Q: What does r2SCAN + one-dimensional multiphonon theory with HSE06 coupling give for a vacancy on the O sublattice neighboring In replacing Hf in monoclinic hafnium oxide (oxygen site having 3 hafnium neighbours, mean distance 2.08 Å, excess of spin-up over spin-down worth 1 μB at charge 0 and 0 μB at charge -1) (remark: one charge is never the lowest (negative U); one vibration describes it poorly; depends on where the coupling is taken; such values missed their lab check badly, and real capture can be far faster)?
A: The direct multiphonon electron capture cross-section at 300 K, charge state 0 is 9.9e-16 cm².

Q: What does r2SCAN + one-dimensional multiphonon theory with HSE06 coupling give for Co on Ga's site in InGaZnO4 (P2/m) (with its cations ordered, net spin 4 μB at charge 0 and 3 μB at charge -1) (remark: other routes probably dominate; such values missed their lab check badly, and real capture can be far faster)?
A: The direct multiphonon electron capture cross-section at 300 K, charge state 0 is 3.6e-20 cm².

Q: What does r2SCAN + one-dimensional multiphonon theory with HSE06 coupling give for Fe replacing Si in beta-silicon nitride (P6_3/m) (total spin moment of 4 μB in the 0 charge state and 5 μB in the -1 charge state) (remark: the spin is unsure; may be a broken-symmetry spin state; from an extrapolated curve; near or past the s-wave limit, so it only shows fast capture; such values missed their lab check badly, and real capture can be far faster)?
A: The σ_p (direct multiphonon, 300 K, q = -1) is 7.9e-14 cm².

Q: What does HSE06 + one-dimensional multiphonon theory give for Pd on Ga's site in wurtzite GaN (P63mc) (net spin 3 μB at charge 0 and 2 μB at charge -1) (remark: from an extrapolated curve; depends on where the coupling is taken; such values missed their lab check badly, and real capture can be far faster)?
A: The direct multiphonon electron capture cross-section at 300 K, charge state 0 is 3.8e-20 cm², the direct multiphonon electron capture cross-section at 150 K, charge state 0 is 2.7e-20 cm², the direct multiphonon electron capture cross-section at 450 K, charge state 0 is 6.9e-20 cm², the nonradiative electron capture coefficient at 300 K, direct multiphonon emission, for a center initially in charge state 0 is 9.9e-13 cm³/s and the E_a of the electron capture cross section around 300 K, defect initially in charge state 0 is 0.03 eV.

Q: What does HISS + one-dimensional multiphonon theory with HSE06 coupling give for Ag replacing Si in 4H-silicon carbide (P6_3mc) (at a hexagonal (h) Si lattice site, total spin moment 2 μB in the -1 charge state and 1 μB in the -2 charge state) (remark: the spin is unsure; from an extrapolated curve; other routes probably dominate; such values missed their lab check badly, and real capture can be far faster)?
A: The direct multiphonon electron capture cross-section at 300 K, charge state -1 is 1.1e-22 cm².